Relaxed structures from a DFT study of an ordered monolayer of the alkene C13H27N (Si-H* + R-CH=CH2 → Si-CH2CH2R*, R = 11-aminoundecyl) on Si(111), with one H on each top Si atom

They can include metastable forms, forms that only their symmetry keeps from distorting, and reference structures, such as a clean host or a free molecule. Many lattices were held, and may come from another functional. Learned potentials proposed many of the starting structures, and made any amorphous part.

A slab (26 C, 64 H, 2 N and 30 Si atoms), relaxed in rev-vdW-DF2 with the first 15 atoms held:
122
Lattice="-7.6874 6.6574 0 -5.7655 -3.3287 0 0 0 48" pbc="T T F"
H -3.844 -2.219 1
H -9.609 1.11 1
H -5.766 1.11 1
H -1.922 1.11 1
H -7.687 4.438 1
Si -3.844 -2.219 2.496
Si -9.609 1.11 2.496
Si -5.766 1.11 2.496
Si -1.922 1.11 2.496
Si -7.687 4.438 2.496
Si -7.687 0 3.28
Si -3.844 0 3.28
Si 0 0 3.28
Si -9.609 3.329 3.28
Si -5.766 3.329 3.28
Si -7.685 0.007 5.638
Si -3.841 -0.005 5.629
Si -9.606 3.33 5.636
Si -5.78 3.321 5.642
Si -7.692 6.653 5.64
Si -5.759 -1.109 6.421
Si -1.928 -1.113 6.447
Si -11.523 2.218 6.412
Si -3.841 2.217 6.399
Si -7.702 2.217 6.473
Si -3.832 2.241 8.741
Si -5.734 -1.107 8.774
Si -1.935 -1.106 8.815
Si -11.499 2.23 8.759
Si -7.715 2.221 8.856
Si -5.747 1.123 9.523
Si -1.907 1.135 9.522
Si -7.661 4.478 9.533
Si -9.637 1.081 9.639
Si -11.53 4.422 9.615
H -5.716 1.127 11.031
H -1.886 1.178 11.029
H -7.614 4.577 11.037
C -9.857 0.769 11.53
C -11.652 4.309 11.522
H -3.921 -0.15 11.629
H -4.572 3.102 11.578
H -4.935 -2.841 11.725
H -7.737 0.347 11.9
H -10.61 1.475 11.926
H -10.88 3.597 11.866
H -8.136 2.862 11.987
C -3.836 -1.021 12.304
C -8.603 0.798 12.42
H -9.359 5.604 12.371
C -8.264 2.215 12.874
H -4.679 -0.92 13.013
C -2.518 -0.912 13.073
H -2.422 1.241 13.059
H -6.134 1.972 13.213
H -8.776 0.169 13.314
H -9.137 2.625 13.42
H -6.691 4.436 13.381
C -2.356 0.421 13.799
C -7.029 2.33 13.763
H -10.137 4.912 13.801
H -5.96 -3.02 13.898
C -6.797 3.76 14.253
H -6.571 -0.648 14.358
H -3.207 0.572 14.492
C -1.042 0.546 14.571
H -7.139 1.66 14.637
H -4.677 3.538 14.633
H -11.018 2.681 14.775
H -7.699 4.107 14.794
C -6.601 -1.394 15.176
C -5.579 3.903 15.163
H -4.452 -1.551 15.408
H -1.01 -0.218 15.373
C -11.108 2.003 15.649
H -7.48 -1.126 15.795
H -5.065 0.86 15.755
C -5.332 -1.269 16.019
H -8.976 1.807 15.973
H -5.701 3.239 16.04
H -11.999 2.351 16.205
H -9.549 4.258 16.22
C -9.871 2.139 16.536
C -5.124 0.134 16.589
H -5.368 -2.003 16.848
H -2.984 -0.04 16.872
H -3.571 2.382 17.148
C -9.645 3.552 17.07
H -6.015 0.427 17.179
H -9.963 1.445 17.393
H -7.52 3.317 17.415
C -3.873 0.265 17.457
H -10.535 3.874 17.641
H -8.144 5.786 17.662
C -3.661 1.679 17.998
C -8.416 3.659 17.972
H -7.301 -1.847 18.337
H -3.932 -0.449 18.303
H -7.896 0.593 18.539
C -8.173 5.07 18.507
H -4.562 1.998 18.559
H -6.014 4.933 18.673
H -8.551 2.974 18.829
C -2.431 1.813 18.896
H -4.793 -2.654 19.064
H -9.036 5.368 19.133
C -6.878 5.194 19.311
C -7.984 -0.091 19.406
H -5.856 -0.275 19.712
H -2.526 1.12 19.755
C -12.42 3.262 19.882
H -8.87 0.251 19.974
H -6.552 2.095 19.982
H -6.891 4.462 20.144
C -6.747 0.066 20.284
N -11.082 3.372 20.48
H -5.561 -3.154 20.584
N -6.641 1.449 20.772
H -10.938 4.3 20.886
H -6.831 -0.599 21.163
H -10.972 2.699 21.243
H -5.806 1.573 21.35
